First-principles data

Crystal, Symmetry, System, Method, Remark, Result
one Pd atom on free-standing monolayer 1T-TiS2 with one S vacancy in the upper face, -, -, r²SCAN+rVV10, not checked against measurements; assumes that the spin changes freely, "out-of-plane diffusion barrier across the sheet from the top side, from the landing site 1.10 eV; activation energy for passing through the sheet from below, starting from the landing site 1.05 eV"
Ag at the Σ11 (332)[1-10] symmetric tilt grain boundary in bcc Mo, -, one solute atom per 0.93 nm², r2SCAN, only its sign was checked against measurements, "Rice-Wang change in work of separation per solute atom, solute at its most stable site on either fracture surface (negative if embrittling) -1.27 eV; solute-induced change in work of separation, with the solute at its most stable site on either fracture surface -0.22 J/m2"
Cu, No. 225, "pair of substitutional Mg and Cl atoms on the Cu sublattice, 108-site supercell, 4.42 Å apart, on lattice sites 4.37 Å apart, sharing 2 host neighbours", r2SCAN, this method missed its lab check on indium's pairs in Cu and Ag, E_b (positive if bound) 0.002 eV
WC, No. 187, "free-standing (0001) nanofilm (thickness 1.28 nm), 9 atomic layers, both faces W-terminated, 300 K, current along [1-100]", PBEsol on rescaled r²SCAN geometries, not checked against measurements, ballistic conductance per unit width at E − E_F = -0.2 eV 7.90 G₀/nm; ballistic conductance per unit width at E − E_F = -0.1 eV 7.50 G₀/nm; ballistic conductance per unit width at E − E_F = +0.1 eV 6.84 G₀/nm; ballistic conductance per unit width at E − E_F = +0.2 eV 6.66 G₀/nm
"aqueous conversion of [Pb(SO4)(H2O)3] (distorted seesaw, singlet, ligand bound by 1 sulfuryl O) to [Pb(SO4)(H2O)2] (trigonal pyramidal, singlet, ligand bound by 1 sulfuryl O)", -, "balanced by liquid water; ligand, in any protonation state: sulfate", ωB97M-V/SMD//B3LYP-D4 with no outer waters, not checked against measurements, ΔG° at 25 °C -2.3 kJ/mol
monoclinic HfO2, -, "hydrogen-hydrogen pair (H_i–H_i), net spin 1 μB at charge +1 and 0 μB at charge 0, in a metastable form at charge 0", HISS, one charge is never the lowest (negative U), total mass-weighted distortion ΔQ (+1/0) 2.36 amu^½ Å; largest atomic displacement between the +1 and 0 charge states 0.13 Å
aqueous cleavage of the Si-H bond of Si(OSiH3)(SiH3)(OH)-H (a cluster model of silicon with oxygen) by HF, -, "3 further explicit waters, etchant at 1 mol/L, associative path", ωB97M-V/SMD//B3LYP-D4, this method missed its lab check; the change with temperature is unreliable, ΔG‡ at 80 °C (maximum rise in G from the reactants or any prior minimum) 79.1 kJ/mol; log10 of the per-bond transition state theory rate in s⁻¹ at 80 °C in 1 M etchant 1.2
amorphous InGaZnO4, -, "O atom (bonded to 1 In, 1 Ga and 2 Zn; 2.52 Å from the defect) at an O vacancy (charge 0; the missing O was bonded to 3 In and 1 Zn; nearest metals In at 1.3 Å, In at 2.1 Å, Zn at 2.2 Å, In at 2.9 Å and Ga at 3.0 Å)", r2SCAN, such values missed their lab check; a learned potential made the glass, ¹⁷O quadrupole coupling C_Q (eQV_zz/h) -2.19 MHz; electric-field-gradient (EFG) asymmetry η 0.84